r2SCAN predicts that a carbon dopant on an oxygen site in cassiterite (SnO<sub>2</sub>) (in its lowest form at each charge) (remark: the supercell may bias an open shell's anisotropy; not checked against measurements) has a slope of the formation energy with tensile biaxial strain in the (001) plane (charge -1, Fermi level at the valence band top) of -123 meV/% and a slope of the formation energy with tensile strain under uniaxial stress along [100] (charge -1, Fermi level at the valence band top) of -25 meV/%. r2SCAN predicts that an O atom (bonded to 2 In, 1 Ga and 1 Zn; 3.84 Å from the defect) at interstitial H (charge +1; as a hydroxyl; nearest metals Ga at 2.4 Å, Zn at 2.5 Å, In at 2.7 Å, Ga at 2.8 Å and In at 3.1 Å) in a-InGaZnO<sub>4</sub> (remark: not checked against measurements; a learned potential made the glass; without the cell's charged background, about 0.2 eV higher per unit of positive charge; with the core hole its sign may differ) has an initial-state O 1s binding-energy shift (relative to its element's mean in the defect-free film) of 0.08 eV and an initial-state O 1s binding-energy shift (relative to the same atom without the defect) of 0.00 eV. a collision-limit estimate on PBE0-D3(BJ) predicts that the gas-phase reaction AlMe2(nPr) → AlMe2 + nPr (remark: not checked against measurements) has a log10 of an upper bound on the high-pressure rate constant in s⁻¹ (200 °C) of -14.9, a log10 of an upper bound on the high-pressure rate constant in s⁻¹ (300 °C) of -9.0 and a log10 of an upper bound on the high-pressure rate constant in s⁻¹ (400 °C) of -4.8. PBEsol ΔSCF on r2SCAN+rVV10 geometries predicts that a surface N atom (bonded to 2 Si, and to C of the adsorbate; 0.3 Å below the adsorbate-free surface's top heavy atom; one of 3 alike) beside intact adsorbed pyridine on β-Si<sub>3</sub>N<sub>4</sub> (0001) surface without adsorbates (coverage 0.67 per nm²) (remark: its lab check passed, but had no case like this; the surface is metastable, as it has a lower form) has a core-level N 1s binding energy (from the vacuum level of the adsorbate-free surface, calibrated to one measured line) of 403.08 eV and a core-level N 1s binding-energy shift (relative to the substrate's own line) of 0.27 eV. optB88-vdW//rev-vdW-DF2 predicts that the reaction between adsorbed Rh(acac)3 and one O adatom that leaves Rh(CH<sub>3</sub>C(O)CHC(CH<sub>2</sub>)O)(acac)2 and OH bound to Rh(111) (acac: acetylacetonate) (remark: the same calculation in rev-vdW-DF2 missed its lab check; the barrier may be too low, as DFT didn't follow the whole path) has an activation barrier from the separately adsorbed reactants of 1.04 eV. B3LYP-D4/C-PCM with no outer waters predicts that aqueous [Zr(C6H6O7)(H2O)5]²⁺ (square antiprismatic, singlet, ligand bound by 1 alcohol O and 2 carboxyl O, protonated at carboxyl O ×2; ligand, in any protonation state: citrate) has a O-H bond length of the most positive H of 0.972 Å, a zero-point energy of 669.4 kJ/mol and a coordination number of Zr of 8. PBEsol + defect scattering theory predicts that interstitial N in Ta2Si (I4/mcm) (remark: not checked against measurements; spin-orbit coupling would change it) has a residual resistivity in the dilute limit (averaged over directions) of 38.5 μΩ cm per at.%. r2SCAN+rVV10 gives the reaction Hf(OtBu)4 → C16H35HfO4* + H* (by C-H scission; Hf(OtBu)4 = tetrakis(tert-butoxo)hafnium) on bare Mo(110) (1.54 nm² cell) (remark: not checked against measurements) a reaction energy (from the separated reactants to the adsorbed products) of -3.57 eV. optB88-vdW//r2SCAN+rVV10 gives (diethylamino)trimethylsilane adsorbed on bare Ru(0001) surface (1.01 nm² cell) (remark: not checked against measurements) a molecular adsorption energy (negative if bound) of -1.05 eV. PW6B95-D3(BJ)//ωB97X-D3(BJ) gives the product complex of the vapor-phase ligand redistribution SnCl<sub>4</sub> + Zn(C<sub>2</sub>H<sub>5</sub>)<sub>2</sub> → Sn(C<sub>2</sub>H<sub>5</sub>)Cl<sub>3</sub> + Zn(C<sub>2</sub>H<sub>5</sub>)Cl (singlet) (remark: not checked against measurements) an enthalpy at 298 K relative to the separated reactants of -149.5 kJ/mol. r2SCAN ΔSCF on r2SCAN+rVV10 geometries predicts that a Cl atom (in Cl3Hf; bonded to Hf) of the adsorbed product of the step HfCl4 → HfCl3* + Cl* on pristine W(110) (coverage 0.88 per nm²) (remark: not checked against measurements; the product may have lower forms) has an initial-state part of the Cl 2p3/2 shift (relative to Cl bonded to Hf in gaseous HfCl4, after adding the adsorbate-free surface's work function) of -0.48 eV. r2SCAN predicts that Si segregant at the Σ11 (113)[1-10] STGB in fcc Cu (most stable interstitial site, one solute atom per 0.85 nm²) (remark: this method missed its lab check) has a segregation energy from a substitutional site in bulk Cu (negative if bound) of 1.33 eV. HSE06 predicts that a bromine dopant on a nitrogen site in anosovite-type Ta<sub>3</sub>N<sub>5</sub> (on the 8f site with 3 Ta neighbours at a mean 2.01 Å) (remark: a further charge may be stable) has a highest stable charge of 2 e and a lowest stable charge of 0.00 e. HISS gives interstitial H near the interface of amorphous HfO2 on amorphous In3GaZn2O8 (0.1 Å into the amorphous HfO2 from interface 2, bonded to 1 O at charge +1, bonded to 1 Hf + 1 In at charge -1) (remark: one site in one model; its depth differs with its charge; the same calculation in HSE06 missed its lab check) an effective correlation energy U (charge 0) of -4.25 eV. ωB97M-V//ωB97X-D3(BJ) gives the gas-phase dissociative ionization e⁻ + SnCl2(SMe2) → SnCl2 + Me2S⁺ + 2 e⁻ (remark: not checked against measurements) a thermochemical threshold energy at 0 K of 9.41 eV. a collision-limit estimate on ωB97M-V//PBE0-D3(BJ) predicts that the gas-phase reaction MgCp(NH2) → MgCp + NH2 (remark: not checked against measurements) has a log10 of an upper bound on the high-pressure rate constant in s⁻¹ (200 °C) of -23.3, a log10 of an upper bound on the high-pressure rate constant in s⁻¹ (300 °C) of -16.4 and a log10 of an upper bound on the high-pressure rate constant in s⁻¹ (400 °C) of -11.5. RPBE//rev-vdW-DF2 predicts that the reaction iPr-dad* → CH3CH(CH3)NCHCH* + CH3CH(CH3)N* on Si-terminated NiSi2(111) (iPr-dad: 1,4-diisopropyl-1,4-diazabutadiene) (remark: not checked against measurements) has a reaction energy (each species adsorbed separately) of 0.41 eV. harmonic transition-state theory on optB88-vdW//rev-vdW-DF2 predicts that scission of surface-bound Al(CH<sub>3</sub>)F<sub>2</sub> into surface-bound AlF<sub>2</sub> and CH<sub>3</sub> on the Al/Ir termination of IrAl(110) (remark: the same calculation in rev-vdW-DF2 missed its lab check on barriers; an earlier saddle may be higher; only an estimate, as no saddle converged) has a log10 of the forward rate constant in s⁻¹ (200 °C) of 9.0, a log10 of the forward rate constant in s⁻¹ (300 °C) of 9.6, a log10 of the forward rate constant in s⁻¹ (400 °C) of 10.0, a log10 of the backward rate constant in s⁻¹ (300 °C, per site at unit coverages) of 9.1 and a log10 of the reaction probability per collision from the gas (300 °C) of 0.0. ωB97M-V//r2SCAN+rVV10 gives the etch reaction LaF3(s) + 3 HBr(g) → LaBr3(g) + 3 HF(g) of bulk LaF3 (P-3c1) (remark: only r2SCAN+rVV10 has a lab check's verdict) an overall reaction energy per atom removed of 4.71 eV. B2GP-PLYP-D3(BJ)//ωB97X-D3(BJ) gives the gas-phase dissociative electron attachment e⁻ + GaEt → Ga + C2H5⁻ (remark: not checked against measurements) a thermochemical threshold energy at 0 K of 2.74 eV. LDA predicts that monoclinic P21/c Hf<sub>0.5</sub>Zr<sub>0.5</sub>O<sub>2</sub> with 18.8% cation-site Sb doping and 4.69% of O sites vacant for charge compensation (stress-free, one quasi-random Hf13Zr13Sb6O61 cell) (remark: not checked against measurements) has an energy relative to the polar Pca21 phase of 3.2 meV per formula unit. r2SCAN+rVV10 gives a rearranged form of hydroxylated hexagonal La2O3(0001), with OH, after adsorbing 1.7 HCl per nm² (1.20 nm² cell) (remark: a rebuilt layer, which a real surface needn't reach) a shift of the vacuum level from the unmodified surface (against the potential deep in the slab) of 1.06 eV. r2SCAN ΔSCF on r2SCAN+rVV10 geometries gives a surface Zn atom (bonded to 3 O, and to Cl of the adsorbate; 1.3 Å below the adsorbate-free surface's top heavy atom) beside reacted SiMe3Cl (split into C3H9Si (on O) and Cl (on Zn)) on hydroxylated wurtzite ZnO(0001) surface with 5.6 OH per nm² in bridge sites (coverage 0.92 per nm²) (remark: its lab check passed, but had no case like this; the slab has an unscreened polarization field; the slab's own field lowers the top's lines by roughly 0.2 eV against the substrate's; its calibration, in a metal, may not carry over; other products may be lower) a core-level Zn 2p3/2 binding energy (from the vacuum level of the adsorbate-free surface, calibrated to one measured line) of 1024.44 eV. CCSD(T)//ωB97X-D3(BJ) gives gaseous RhMe (name: methylrhodium) (remark: not checked against measurements; a ground state's spin is unsure; spin-contaminated) a vertical ionization energy of 7.94 eV, an adiabatic ionization energy of 7.86 eV, a vertical electron affinity of 0.94 eV and an adiabatic electron affinity of 0.97 eV. r2SCAN-D4//ωB97X-D3(BJ) predicts that the gas-phase dissociative electron attachment e⁻ + SiMe3(vinyl) → SiMe3 + C2H3⁻ (remark: not checked against measurements) has a thermochemical threshold energy at 0 K of 3.49 eV. PBEsol ΔSCF on r2SCAN geometries gives a tungsten dopant on an indium site neighboring interstitial oxygen in bixbyite In<sub>2</sub>O<sub>3</sub> (charge +3, on the In site with 6 O at 2.13 to 2.23 Å, atom: W with 7 O at 1.87 to 2.06 Å, part of the defect) (remark: such values missed their lab check, which had only other elements) a core-level W 4f binding-energy shift (relative to W on In's site at charge +3) of 0.08 eV. transition-state theory on HSE06-D3(BJ)//r2SCAN+rVV10 predicts that the reaction O-[C5H13O2Si]* + Hf(OtBu)4 → O-Hf(OtBu)3* + [C5H13O2Si]OtBu (Hf(OtBu)4 = tetrakis(tert-butoxo)hafnium) at a full inhibitor layer of trimethoxy(propyl)silane (bound by Si(nPr)(OMe)3 + H* → SiC5H13O2* + CH4O; 2.8 per nm²), less one molecule per cell, on amorphous SiO<sub>2</sub> with 4.1 OH/nm² (1.45 nm² cell, gas at 10 Pa) (remark: not checked against measurements; an unconfirmed saddle; crowded by its periodic images; one patch of a glass that a learned potential made; the separated products may be too high; the slab has a lower form; with estimated vibrations) has a log10 of the net rate per site in s⁻¹, ignoring competing reactions (150 °C) of -30.0, a log10 of the net rate per site in s⁻¹, ignoring competing reactions (250 °C) of -26.0 and a log10 of the net rate per site in s⁻¹, ignoring competing reactions (350 °C) of -23.3. r2SCAN gives vacancy-mediated magnesium diffusion in RuAl (Pm-3m) (on Al's site, paired with a vacancy of Al) (remark: a structure wasn't relaxed in its final electronic state) a Bader charge of Mg (at the transition state) of 1.59 e, a magnetic moment of Mg (at the transition state) of 0.0 μB, a relaxation volume (at the transition state) of 4.5 Å³, a shortest Mg-Ru distance (at the transition state) of 2.62 Å and a shortest Mg-Al distance (at the transition state) of 2.93 Å. ωB97M-V/SMD//B3LYP-D4 with no outer waters predicts that the aqueous conversion of [Cu(NO3)(H2O)3] (tetrahedral, singlet, ligand bound by 1 O) to [Cu(NO3)(H2O)2] (T-shaped, singlet, ligand bound by 1 O) (balanced by liquid water; ligand, in any protonation state: nitrate) (remark: not checked against measurements) has a standard Gibbs energy change at 25 °C of -3.5 kJ/mol. transition-state theory with Eckart tunneling on ωB97M-V//ωB97X-D3(BJ) gives the gas-phase abstraction Al(CH3CH(CH3)O)(CH3)2 + OH → Al(CH3CH(CH2)O)(CH3)2 + H2O (remark: in ωB97M-V at 300 °C it's limited by collisions, so only an upper bound; overstated, as the saddle lies below the reactants; the pair may be trapped as a complex) a log10 of the rate constant in cm³ molecule⁻¹ s⁻¹ (100 °C, high-pressure limit) of -9.2, a log10 of the rate constant in cm³ molecule⁻¹ s⁻¹ (200 °C, high-pressure limit) of -9.2, a log10 of the rate constant in cm³ molecule⁻¹ s⁻¹ (300 °C, high-pressure limit) of -9.2 and a log10 of the rate constant in cm³ molecule⁻¹ s⁻¹ (400 °C, high-pressure limit) of -9.4. ωB97M-V//ωB97X-D3(BJ) predicts that gaseous CoH2Cl⁻ (quartet, anion of: chlorodihydridocobalt) has an electronic energy of the doublet relative to the quartet of 0.42 eV. HSE06 predicts that the polar Pca2₁ phase of Hf<sub>0.75</sub>Zr<sub>0.25</sub>O<sub>2</sub> with 6.25 cat.% La and compensating vacancies on 1.56% of O sites (stress-free, one quasi-random Hf23Zr7La2O63 cell) has a mean static permittivity (at fixed strain) of 22.7, a static permittivity along the long axis a (at fixed strain) of 20.2, a static permittivity along b (at fixed strain) of 23.8 and a static permittivity along the polar axis c (at fixed strain) of 24.2.